| crystal | symmetry | case | functional | result |
|---|---|---|---|---|
| Nb2Ge | I4/mcm, #140 | neutral N interstitial (N_i), Nb-rich environment, 24 atoms per supercell | GGA-PBEsol | formation energy -0.89 eV |
| CaMgAgGa | F-43m, #216 | (110) slab, 4.9 Å thick film | r²SCAN | surface energy 0.65 J/m² |